r2SCAN ΔSCF on r2SCAN+rVV10 geometries predicts that a surface Hf atom (bonded to 6 O; 0.8 Å below the adsorbate-free surface's top heavy atom) beside intact adsorbed AlMe2(OiPr) on clean monoclinic HfO2(001) surface (surface concentration Γ = 0.95 nm⁻²) (remark: its lab check passed, but had no case like this; the surface is metastable, as it has a lower form; at best metastable, as a reacted form is lower; a bond of the surface opens; less sure for a transition metal in a compound) has a ΔE_B(Hf 4f7/2) relative to the substrate line of -0.02 eV, an initial-state contribution to the substrate-referenced hafnium 4f7/2 binding-energy shift of -0.15 eV and a final-state relaxation term in BE(Hf 4f7/2) − BE(substrate Hf 4f7/2) of 0.13 eV.